DFT results

compound	symmetry	case	method	remark	result
hafnium oxide	Pca2_1, orthorhombic	nitrogen dopant on an oxygen site next to a nitrogen dopant on an oxygen site (N_O–N_O), charge +3, spin 1/2, on the O site with 3 Hf at a mean 2.10 Å and the O site with 4 Hf at a mean 2.18 Å, about C1 symmetry, nucleus: O with 3 Hf at 2.02 to 2.10 Å, 2.87 Å from the atom with the most spin	r2SCAN on HSE06 geometries	the electron may be partly the host's own; in a test radical the isotropic part was over 25% off the all-electron value	isotropic hyperfine parameter a for ¹⁷O -7.63 MHz; electron–nuclear dipolar coupling constant T for ¹⁷O (A∥ = A_iso + 2T) -2.71 MHz
β-gallium oxide	-	magnesium dopant on a gallium site next to an indium dopant on a gallium site (Mg_Ga–In_Ga), charge 0, spin 1/2, on the Ga site with 6 O at a mean 2.00 Å and the Ga site with 6 O at a mean 2.00 Å, about C1 symmetry, nucleus: O with 2 Ga at 1.80 to 1.82 Å and 1 Mg at 1.97 Å, 2.87 Å from the atom with the most spin	DD-PBE0 on HSE06 geometries	-	isotropic hyperfine parameter a for ¹⁷O -5.01 MHz; electron–nuclear dipolar coupling constant T for ¹⁷O (A∥ = A_iso + 2T) -4.78 MHz; CQ(¹⁷O) 5.49 MHz; ∫(ρ↑ − ρ↓) dV over the atom's Voronoi cell 0.025 electrons
α-Al2O3	R-3c	C on Al's site next to Si on Al's site, charge -1, spin 1/2, about C1 symmetry, nucleus: O with 1 C at 1.41 Å and 2 Al at 1.83 to 2.10 Å, 1.41 Å from the atom with the most spin	r2SCAN on HSE06 geometries	in a test radical the isotropic part was over 25% off the all-electron value	isotropic hyperfine parameter a for ¹⁷O -27.9 MHz; electron–nuclear dipolar coupling constant T for ¹⁷O (A∥ = A_iso + 2T) -14.4 MHz
rutile germanium dioxide	-	gallium dopant on a germanium site next to a gallium dopant on a germanium site (Ga_Ge–Ga_Ge), charge 0, spin 1, about Cs symmetry, nucleus: O with 3 Ge at 1.89 to 1.90 Å, 2.61 Å from the atom with the most spin, mean of 2 alike	DD-PBE0 on HSE06 geometries	-	isotropic hyperfine parameter a for ¹⁷O -2.37 MHz; electron–nuclear dipolar coupling constant T for ¹⁷O (A∥ = A_iso + 2T) -2.82 MHz; CQ(¹⁷O) 7.75 MHz; ∫(ρ↑ − ρ↓) dV over the atom's Voronoi cell 0.029 electrons
monoclinic ZrO2	P21/c	Ga on Zr's site next to Si on Zr's site, charge 0, spin 1/2, about C1 symmetry, nucleus: O with 1 Si at 1.64 Å, 1 Ga at 2.04 Å and 1 Zr at 2.19 Å, 4.25 Å from the atom with the most spin	DD-PBE0 on HSE06 geometries	a lower, rearranged state exists	isotropic hyperfine parameter a for ¹⁷O -3.49 MHz; electron–nuclear dipolar coupling constant T for ¹⁷O (A∥ = A_iso + 2T) -3.99 MHz; CQ(¹⁷O) 3.20 MHz; ∫(ρ↑ − ρ↓) dV over the atom's Voronoi cell 0.022 electrons
bixbyite yttrium oxide	-	hydrogen interstitial next to a germanium dopant on an yttrium site (H_i–Ge_Y), charge +1, spin 1/2, on the Y site with 6 O at a mean 2.28 Å, about C1 symmetry, nucleus: O with 1 Ge at 1.81 Å and 3 Y at 2.33 to 2.53 Å, 1.81 Å from the atom with the most spin	r2SCAN on HSE06 geometries	this charge is never the stable one; in a test radical the isotropic part was over 25% off the all-electron value	isotropic hyperfine parameter a for ¹⁷O -32.6 MHz; electron–nuclear dipolar coupling constant T for ¹⁷O (A∥ = A_iso + 2T) -11.0 MHz
cubic indium oxide	-	silicon dopant on an indium site next to a magnesium dopant on an indium site (Si_In–Mg_In), charge +1, spin 1/2, on the In site with 6 O at a mean 2.18 Å and the In site with 6 O at a mean 2.19 Å, about C1 symmetry, nucleus: O with 1 Si at 1.68 Å and 1 In at 2.34 Å, 2.62 Å from the atom with the most spin	r2SCAN on HSE06 geometries	a lower, rearranged state exists; in a test radical the isotropic part was over 25% off the all-electron value	isotropic hyperfine parameter a for ¹⁷O -9.23 MHz; electron–nuclear dipolar coupling constant T for ¹⁷O (A∥ = A_iso + 2T) -13.7 MHz
rutile SnO2	P42/mnm	Al on Sn's site next to Al on Sn's site, charge -1, spin 1/2, about Cs symmetry, nucleus: O with 2 Al at 2.11 to 2.16 Å and 1 Sn at 2.21 Å, with the most spin	DD-PBE0 on HSE06 geometries	-	isotropic hyperfine parameter a for ¹⁷O -52.9 MHz; electron–nuclear dipolar coupling constant T for ¹⁷O (A∥ = A_iso + 2T) -132 MHz; CQ(¹⁷O) -13.7 MHz; ∫(ρ↑ − ρ↓) dV over the atom's Voronoi cell 0.907 electrons
HfSiO4	I41/amd	Mn on Hf's site, charge -2, spin 5/2, about D2d symmetry, nucleus: O with 1 Si at 1.63 Å and 2 Hf at 2.07 to 2.33 Å, 4.57 Å from the atom with the most spin, mean of 4 alike	HSE06	-	isotropic hyperfine parameter a for ¹⁷O -0.39 MHz; electron–nuclear dipolar coupling constant T for ¹⁷O (A∥ = A_iso + 2T) -0.14 MHz; CQ(¹⁷O) -2.85 MHz; asymmetry parameter η 0.68; ∫(ρ↑ − ρ↓) dV over the atom's Voronoi cell 0.002 electrons; p-projected spin magnetization within the atom's PAW sphere 0.001 electrons
zinc oxide	-	lithium dopant on a zinc site next to a silver dopant on a zinc site (Li_Zn–Ag_Zn), charge -1, spin 1/2, about Cs symmetry, nucleus: O with 3 Zn at 1.93 to 1.97 Å and 1 Ag at 2.09 Å, 2.09 Å from the atom with the most spin	PBEsol on HSE06 geometries	-	isotropic hyperfine parameter a for ¹⁷O -8.35 MHz; electron–nuclear dipolar coupling constant T for ¹⁷O (A∥ = A_iso + 2T) -18.0 MHz; CQ(¹⁷O) -1.15 MHz; ∫(ρ↑ − ρ↓) dV over the atom's Voronoi cell 0.111 electrons
Si2N2O	Cmc21	C on N's site next to P on Si's site, charge +1, spin 1/2, about C1 symmetry, nucleus: O with 2 Si at 1.62 to 1.63 Å, 2.82 Å from the atom with the most spin	r2SCAN on HSE06 geometries	in a test radical the isotropic part was over 25% off the all-electron value	isotropic hyperfine parameter a for ¹⁷O -6.03 MHz; electron–nuclear dipolar coupling constant T for ¹⁷O (A∥ = A_iso + 2T) -4.11 MHz
4H-silicon carbide	-	oxygen interstitial next to a silicon antisite on the carbon site (O_i–Si_C), 4H polytype, charge +1, spin 1/2, on the quasi-cubic site of C, about C1 symmetry, nucleus: O with 3 Si at 1.63 to 1.96 Å, part of the defect, 1.63 Å from the atom with the most spin	HSE06	this charge is never the stable one	isotropic hyperfine parameter a for ¹⁷O -74.5 MHz; electron–nuclear dipolar coupling constant T for ¹⁷O (A∥ = A_iso + 2T) -12.1 MHz; CQ(¹⁷O) 5.46 MHz; asymmetry parameter η 0.67; ∫(ρ↑ − ρ↓) dV over the atom's Voronoi cell 0.082 electrons; l = 0 projected spin population in the atom's PAW sphere 0.008 electrons
HZO	Pc, monoclinic	tungsten dopant on a hafnium site next to a nitrogen dopant on an oxygen site (W_Hf–N_O), polar orthorhombic phase, Hf and Zr in alternate (001) planes, charge 0, spin 1/2, on the O site with 2 Hf and 1 Zr at a mean 2.11 Å, about C1 symmetry, nucleus: O with 1 W at 1.99 Å and 2 Zr at 2.06 to 2.20 Å, 1.99 Å from the atom with the most spin	DD-PBE0 on HSE06 geometries	-	isotropic hyperfine parameter a for ¹⁷O 0.58 MHz; electron–nuclear dipolar coupling constant T for ¹⁷O (A∥ = A_iso + 2T) -6.49 MHz; CQ(¹⁷O) -3.22 MHz; ∫(ρ↑ − ρ↓) dV over the atom's Voronoi cell 0.055 electrons
magnesium oxide	-	titanium dopant on a magnesium site next to a scandium dopant on a magnesium site (Ti_Mg–Sc_Mg), charge +1, spin 1, about C2v symmetry, nucleus: O with 6 Mg at 2.08 to 2.11 Å, 4.7 Å from the atom with the most spin, mean of 2 alike	HSE06	-	isotropic hyperfine parameter a for ¹⁷O -0.45 MHz; electron–nuclear dipolar coupling constant T for ¹⁷O (A∥ = A_iso + 2T) -0.14 MHz; CQ(¹⁷O) 0.19 MHz; asymmetry parameter η 0.15; ∫(ρ↑ − ρ↓) dV over the atom's Voronoi cell 0.001 electrons
tetragonal strontium titanate	-	osmium dopant on a titanium site (Os_Ti), charge -1, spin 1/2, about C4h symmetry, nucleus: O with 2 Ti at 1.93 to 1.99 Å and 2 Sr at 2.68 to 2.69 Å, 4.46 Å from the atom with the most spin, mean of 4 alike	DD-PBE0 on HSE06 geometries	some of the distortion may be the host's own	isotropic hyperfine parameter a for ¹⁷O -0.48 MHz; electron–nuclear dipolar coupling constant T for ¹⁷O (A∥ = A_iso + 2T) -0.65 MHz; CQ(¹⁷O) -0.96 MHz; ∫(ρ↑ − ρ↓) dV over the atom's Voronoi cell 0.004 electrons
alpha-quartz silica	-	lead dopant on a silicon site (Pb_Si), charge -1, spin 1/2, about C1 symmetry, nucleus: O with 1 Si at 1.57 Å and 1 Pb at 2.11 Å, 2.11 Å from the atom with the most spin	DD-PBE0 on HSE06 geometries	-	isotropic hyperfine parameter a for ¹⁷O -69.3 MHz; electron–nuclear dipolar coupling constant T for ¹⁷O (A∥ = A_iso + 2T) -9.60 MHz; CQ(¹⁷O) -4.62 MHz; ∫(ρ↑ − ρ↓) dV over the atom's Voronoi cell 0.056 electrons
hexagonal La2O3	P-3m1	Cu on La's site, charge -1, spin 1/2, about Cs symmetry, nucleus: O with 1 Cu at 1.93 Å and 3 La at 2.37 to 2.49 Å, 1.93 Å from the atom with the most spin, mean of 2 alike	PBEsol on HSE06 geometries	-	isotropic hyperfine parameter a for ¹⁷O -26.8 MHz; electron–nuclear dipolar coupling constant T for ¹⁷O (A∥ = A_iso + 2T) -14.2 MHz; CQ(¹⁷O) -3.65 MHz; ∫(ρ↑ − ρ↓) dV over the atom's Voronoi cell 0.090 electrons
rutile TiO2	P42/mnm	Os on Ti's site, charge +1, spin 3/2, about D2h symmetry, nucleus: O with 3 Ti at 1.95 to 1.96 Å, 4.08 Å from the atom with the most spin, mean of 8 alike	PBEsol on HSE06 geometries	-	isotropic hyperfine parameter a for ¹⁷O -0.14 MHz; electron–nuclear dipolar coupling constant T for ¹⁷O (A∥ = A_iso + 2T) -0.26 MHz; CQ(¹⁷O) 0.97 MHz; ∫(ρ↑ − ρ↓) dV over the atom's Voronoi cell 0.004 electrons